Simulation summary

formula; system; functional; remark; result
gas-phase reaction Sn(dmae)2 → Sn(dmae) + dmae; dmae: 2-dimethylaminoethoxo; r2SCAN-D4//PBE0-D3(BJ); not checked against measurements; bond dissociation enthalpy at 298 K 353.8 kJ mol⁻¹
reaction Ti(N(CH3)2)2(HCl)(NH)* → Ti(N(CH3)2)2(NH)* + HCl* on N/Ti-terminated TiN(100); -; harmonic transition-state theory on r2SCAN+rVV10//rev-vdW-DF2; "the same calculation in rev-vdW-DF2 missed its lab check on barriers; only an estimate, as no saddle converged; a reactant or product has no intact minimum; further bonds break past the saddle"; "log10 of the rate constant of the forward reaction in s⁻¹ at 200 °C 10.7; log10 of the rate constant of the forward reaction in s⁻¹ at 300 °C 11.3; log10 of the rate constant of the forward reaction in s⁻¹ at 400 °C 11.7"